Calculated properties

DFT (PBEsol) predicts that BaCuAlSi$_2$ [#119] has a density of states within about 0.2 eV of the Fermi energy of 0.250 states/eV per atom, a basal-plane Drude plasma energy ħω_p of 3.537 eV, a c-axis Drude plasma frequency of 2.687 eV, a (ρλ)_avg over directions of 28.70 10⁻¹⁶ Ω m², an in-plane ρ$_0$ × λ (⊥ c) of 25.33 10⁻¹⁶ Ω m² and a ρ × λ parallel to the c axis of 39.12 10⁻¹⁶ Ω m².
r2SCAN meta-GGA predicts that Ca$_3$InN [#221] (remark: doubtful: two programs disagree under PBEsol) has an intrinsic resistivity at 300 K of 27.3 μΩ·cm.
DFT-LDA predicts that InAuZrCl$_6$ [#156] (remark: doubtful: it includes the strain energy of another functional's geometry) has an enthalpy of mixing ΔH$_{mix}$ from the P$\bar{3}$m1 end members In$_2$ZrCl$_6$ and Au$_2$ZrCl$_6$ of 3.494 meV/atom.
HISS+SOC predicts that BaCaNi2Si2 [P4mm] has a computed VBM–CBM gap of 0.00 eV.
r²SCAN+SOC gives NbW$_2$C$_2$ [#166] a computed VBM–CBM gap of 0.00 eV.
DFT (PBEsol) predicts that Cd$_5$ZnSe$_4$Te$_2$ [#156] (remark: without LO-TO splitting) has a highest phonon wavenumber at q = 0 (without LO–TO splitting) of 215 cm^-1.
In experiments on SnTe (Fm-3m), a = 6.298 Å (cubic) and the density is 6.45 g/cm³ (298 K). DFT (PBEsol) gives rock-salt SnTe [Fm-3m] a lattice constant a of 6.280 Å, a crystal density of 6.606 g cm⁻³, an average nearest-neighbor distance of 3.140 Å and an average distance d$_{avg}$ from Sn to the 6 nearest atoms of 3.140 Å.
r2SCAN meta-GGA gives BiNbBaO6 [P312] a lowest optical-branch frequency at the BZ center (negative for an imaginary mode) of 48.42 cm^-1, an average electronic part of the relative permittivity of 4.342 and a directionally averaged long-wavelength refractive index of 2.084.